Simulation summary

rev-vdW-DF2 predicts that cyclo-C(CHCH3)CHCHCHCH adsorbed on Rh(111) has a zero-point energy change on adsorption of 0 eV, a net Bader charge on the adsorbate of -0.17 e, a work function change on adsorption (one adsorbate per 1.01 nm²) of -1.07 eV and a highest harmonic wavenumber of the adsorbate of 3096 cm-1.

ωB97M-V//ωB97X-D3(BJ) predicts that gaseous CFCl2Br (name: bromodichlorofluoromethane) (remark: not checked against measurements) has an adiabatic ionization energy (the cation is in loosely held pieces) of 10.35 eV, an adiabatic electron affinity of 1.21 eV and an anion vertical detachment energy of 2.94 eV.